DFT results

At the LDA level, ReTe2 (rhenium ditelluride) (space group #160) shows a volume of 24 Å³ per atom. At the PBEsol level, Ga3AlAs4 (space group R3m) (+3% uniaxial strain along [1-100]) shows a lattice constant a of 4.090 Å, a lattice constant c of 39.04 Å, a density of 4.812 g/cm³, a mean distance to the nearest neighbour of 2.456 Å, a shortest distance from As to its first shell of neighbours of 2.451 Å and a longest distance from As to its first shell of neighbours of 2.490 Å.